Calculated properties

formula  case  functional  remark  ¹⁷O quadrupole coupling C_Q (eQV_zz/h) [MHz]
low-density a-InGaZnO$_{4}$ model with ρ = 4.75 g·cm⁻³  O atom (bonded to 3 In and 1 Ga at 1.95 to 2.62 Å), undefected host, quenched structure no. 5  HSE06 on r2SCAN geometries  such values missed their lab check; a learned potential made the glass  -3.80